Simulation summary

At the rev-vdW-DF2 level, atomic H on mixed-terminated (Al/Ir) IrAl(110) pre-dosed with 11.7 H per nm² (cell cross-section 1.02 nm^2) shows a d$_{min}$(H–Ir), adsorbate H to surface Ir of 1.63 Å.